antipolar orthorhombic (Pbca) Hf0.5Zr0.5O2 with Ce on 6.25% of the cation sites (clamped to the polar phase's (001) plane at -1% biaxial strain, in its own lowest orientation, one quasi-random Hf15Zr15Ce2O64 cell) was studied in r²SCAN+rVV10, where its cell volume per cation equals 33.48 Å³ and its in-plane film stress, averaged over the two in-plane directions (tensile > 0) equals -3.2 GPa.
Ta(CH3)3Cl2(a) + H(a) → Ta(CH3)2Cl2(a) + CH4(a) on Al3Ta(110) (Al-terminated) was studied in optB88-vdW//rev-vdW-DF2 (remark: the same calculation in rev-vdW-DF2 missed its lab check; an adsorbed state has a lower form, perhaps behind a barrier; a lower minimum lies just before the saddle), where its transition-state energy relative to the separately adsorbed reactants equals 0.24 eV.
Within r²SCAN+rVV10, a regular Si-O bond near the interface of HfO2/SiO2 on Si0.75Ge0.25(001) strained to Si (0.5 Å into the amorphous SiO2 from interface 1, the upper (001) face of Si0.75Ge0.25 against SiO2, total charge 0, reaction: Si-O + H2O → Si-OH + H-O) (remark: one path at one site in one model; the end differs between HSE06 and r2SCAN; not checked against measurements) is found to have a FS energy referenced to the separated reactants, neutral site and gas-phase H2O of 0.16 eV.
Within PBEsol on r²SCAN geometries, nitrogen-site aluminum (Al_{N}) in diniobium nitride [P-31m] (most stable of the symmetry-inequivalent sites) (remark: not checked against measurements) is found to have an Al impurity formation energy, referenced to bulk Al and N2 of 6.95 eV.